Simulation summary

[PBEsol] ordered Sc2Hf0.5Ti0.5In3 [I4/mmm], +1.5% biaxial strain parallel to (001): calculated band gap = 0.0 eV
[PBEsol] Sr2CuSn3 [Cm]: formation energy = -0.5 eV per atom